{"compound": "rhombohedral Bi6MnSe10", "space_group": "R-3m", "method": "r²SCAN+rVV10 shifted to the HSE06 gap", "computed absorption threshold measured from the band-gap energy [eV]": 0.48, "E_onset (direct absorption, α = 10/μm) [eV]": 1.89, "optical absorption coefficient for vertical transitions at a wavelength of 589 nm [per μm]": 18, "maximum theoretical PV efficiency for a 0.5-micrometer-thick absorber (direct absorption only) [%]": 20.6}
{"compound": "rhombohedral Ba6Pt2AuN", "space_group": "R3", "method": "r2SCAN", "nearest-neighbour Ba–N distance [Å]": 2.79, "nearest-neighbour Ba–Pt distance [Å]": 3.13, "nearest-neighbour Ba–Au distance [Å]": 3.33}
{"compound": "orthorhombic Cu7Ag", "space_group": "Cmmm", "method": "r2SCAN", "copper 3d density of states at the Fermi energy per eV per copper atom": 0.094, "silver 4d density of states at the Fermi energy per eV per silver atom": 0.049}
{"compound": "MnTi2F9", "space_group": "C2/m", "method": "r²SCAN+U", "magnetic moment per atom [Bohr magnetons per atom]": 0.50}
{"compound": "tetragonal CaPt2InSi", "space_group": "P4/nmm", "method": "r2SCAN", "unscreened Drude plasma frequency ħω_p [eV]": 5.10, "lowest of the three principal unscreened plasma energies [eV]": 4.22, "lowest plasmon energy [eV]": 14.14, "LSPR quality factor −ε′/ε″ (λ = 633 nm)": 0.74, "fraction of incident sunlight absorbed by an opaque specimen [%]": 33, "visible transmittance T_vis at a film thickness of 10 nm [%]": 38}
{"compound": "Sr2Cu2Zn15", "space_group": "R-3m", "method": "r2SCAN", "absolute value of eQV_zz/h at the copper nucleus [MHz]": 1.81, "Cu NQR frequency ν_NQR (highest line) [MHz]": 0.904}
{"compound": "monoclinic RbFe(SO4)2", "space_group": "C2/m", "method": "r²SCAN+U", "nearest-neighbour S–O distance [Å]": 1.45, "nearest-neighbour Fe–O distance [Å]": 1.97, "nearest-neighbour Rb–O distance [Å]": 2.98}
{"compound": "Ni3Cu", "space_group": "C2/m", "method": "r2SCAN", "N(EF) [per eV per atom]": 0.89}